According to PBE, tetragonal LiFeAs (lithium iron arsenide) (P4/nmm, tetragonal) has a DOS near E_F (about ±0.4 eV) of 0.625 states/eV per atom, a near-E_F spin polarization of -30.91 % and a max. atomic spin moment m_s of 0.382 Bohr magnetons.
According to PBEsol, rhombohedral InBNSb (R3m, rhombohedral) has a DOS near E_F (about ±0.4 eV) of 0.120 states/eV per atom.
According to LDA, trigonal HfTi4VN6 (P3m1, trigonal) has a DOS near E_F (about ±0.4 eV) of 0.461 states/eV per atom.
At the PBE level, HfZrAl2N4 (P2/m) shows a DOS near E_F (about ±0.4 eV) of 0.235 states/eV per atom and a mixing energy relative to ZrAlN2 and HfAlN2 in the P-3m1 structure of -2.079 meV/atom.